Computed values

DFT-PBEsol run on ordered K0.5Na0.5AlTe2 in I422, +1.5% axial strain in the [001] direction finished: average lateral strain = -0.275 %
DFT-PBE run on Al3AsSb2 in P-4m2, +1.5% axial strain in the [001] direction finished: average lateral strain = -0.467 %
DFT-PBEsol run on NiPdSi in P-62m, +3% axial strain in the [0001] direction finished: average lateral strain = -1.267 %
DFT-PBEsol run on K2As2SnS6 in P-3, +0.75% axial strain in the [11-20] direction finished: average lateral strain = -0.228 %
PBE+D3(BJ) run on PbMg2I6 in R3m, -0.8% uniaxial strain along [0001] finished: average lateral strain = 0.120 %
DFT-PBE run on NaPt3Al in P6/mmm, +2% uniaxial strain along [0001] finished: average lateral strain = -0.511 %
DFT-PBEsol run on CuCo in P-6m2, +1.6% axial strain in the [11-20] direction (remark: doubtful) finished: average lateral strain = -0.507 %
DFT-PBEsol run on InCuO3 in R3m, -0.8% axial strain in the [0001] direction finished: average lateral strain = 0.307 %
DFT-PBE run on hcp Fe in P63/mmc, +1.5% axial strain in the [11-20] direction (remark: doubtful) finished: average lateral strain = -0.327 %
DFT-PBEsol run on Sr3V2O8 in R-3m, -1.2% uniaxial strain along [0001] finished: average lateral strain = 0.495 %
DFT-PBEsol run on Ti3Nb3Al2C4 in P3m1, -2% uniaxial strain along [11-20] finished: average lateral strain = 0.475 %
DFT-PBE run on gamma-MoC in P-6m2, +0.5% axial strain in the [0001] direction finished: average lateral strain = -0.095 %